DFT results

formula & symmetry & system & functional & atomic volume [Å³/atom] \\
\hline
HfMnSn2 & Pbam & - & r2SCAN meta-GGA & 20.1 \\
Al3 Nb1 O6 & C2/c & spin-paired calculation & r2SCAN meta-GGA & 9.9 \\
Ni2SeS & Pmmn & - & r2SCAN+rVV10 & 14.9 \\
CrTaO4 & I41md & - & r2SCAN+U & 10.9 \\
Bi2 Co1 Te5 & P$\bar{3}$m1 & - & r2SCAN+rVV10 & 29.7 \\
Cu2 O4 Zn3 & P$\bar{3}$m1 & - & r2SCAN meta-GGA & 12.3 \\
Cu4Si3 & R-3m & - & r2SCAN meta-GGA & 13.9 \\
Al3SbO6 & P-3 & - & r2SCAN+rVV10 & 11.1 \\
Al6 B1 & P$\bar{3}$m1 & - & r2SCAN meta-GGA & 14.6 \\
Cu1 Fe1 O5 Sc2 & Pmn2$_1$ & - & r2SCAN+U & 11.6 \\
Ca3 In1 P4 Ru1 & P2$_1$/m & - & r2SCAN meta-GGA & 21.9 \\
NiZrN2 & Cmcm & - & r2SCAN meta-GGA & 11.7 \\